Computed values

With HSE06, we obtain for C on Si's site next to interstitial Cu in alpha-quartz SiO2 in P3221 (in its lowest form at each charge) (remark: the supercell may bias an open shell's anisotropy; not checked against measurements) a Fermi level above E$_{V}$ at which the stable charge state changes between +2 and +1, for a hydrostatic volume change of -1.5% of 1.999 eV, a Fermi level above E$_{V}$ at which the stable charge state changes between +2 and +1, for a hydrostatic volume change of +1.5% of 2.095 eV, a (+2/+1) charge transition level above the VBM at -2% biaxial strain in the (001) plane of 1.931 eV, a Fermi level above E$_{V}$ at which the stable charge state changes between +2 and +1, for the lowest-energy defect orientation at -1% strain under uniaxial stress along [100] of 2.027 eV and a Fermi level above E$_{V}$ at which the stable charge state changes between +2 and +1, for the lowest-energy defect orientation at +1% strain under uniaxial stress along [100] of 2.057 eV.
Calculations on a vacancy of N in Si2N2O in Cmc21 (in its lowest form at each charge) with HSE06 (remark: the same atoms are lower as another defect; the supercell may bias an open shell's anisotropy; not checked against measurements) yield a Fermi level above E$_{V}$ at which the stable charge state changes between +1 and 0, for a hydrostatic volume change of -1.5% of 3.044 eV, a Fermi level above E$_{V}$ at which the stable charge state changes between +1 and 0, for a hydrostatic volume change of +1.5% of 2.939 eV, a (+1/0) charge transition level above the VBM at +2% biaxial strain in the (001) plane of 2.728 eV, a thermodynamic transition level ε(+1/0) relative to the valence band maximum, uniaxial stress along [100] giving -1% strain of 3.018 eV and a thermodynamic transition level ε(+1/0) relative to the valence band maximum, uniaxial stress along [100] giving +1% strain of 2.950 eV.
Calculations on Cd$_{Ga}$ in GaN (most stable geometry for each charge state) with HSE06 (remark: not checked against measurements) yield a Fermi level above E$_{V}$ at which the stable charge state changes between 0 and -1, for a hydrostatic volume change of -1.5% of 0.522 eV, a Fermi level above E$_{V}$ at which the stable charge state changes between 0 and -1, for a hydrostatic volume change of +1.5% of 0.522 eV, a (0/-1) charge transition level above the VBM at -2% biaxial strain in the (001) plane of 0.522 eV, a (0/-1) charge transition level above the VBM at +2% biaxial strain in the (001) plane of 0.410 eV, a Fermi level above E$_{V}$ at which the stable charge state changes between 0 and -1, for the lowest-energy defect orientation at -1% strain under uniaxial stress along [100] of 0.503 eV and a Fermi level above E$_{V}$ at which the stable charge state changes between 0 and -1, for the lowest-energy defect orientation at +1% strain under uniaxial stress along [100] of 0.516 eV.
Calculations on N$_{O}$ in HfO$_{2}$ in Pca2$_{1}$, #29 (most stable geometry for each charge state) with HSE06 (remark: the supercell may bias an open shell's anisotropy; its two charges lie on unlike sites or axes; not checked against measurements) yield a Fermi level above E$_{V}$ at which the stable charge state changes between 0 and -1, for a hydrostatic volume change of -1.5% of 1.953 eV, a Fermi level above E$_{V}$ at which the stable charge state changes between 0 and -1, for a hydrostatic volume change of +1.5% of 1.919 eV, a (0/-1) charge transition level above the VBM at -2% biaxial strain in the (001) plane of 1.941 eV, a (0/-1) charge transition level above the VBM at +2% biaxial strain in the (001) plane of 1.925 eV, a thermodynamic transition level ε(0/-1) relative to the valence band maximum, uniaxial stress along [100] giving -1% strain of 1.917 eV and a thermodynamic transition level ε(0/-1) relative to the valence band maximum, uniaxial stress along [100] giving +1% strain of 1.951 eV.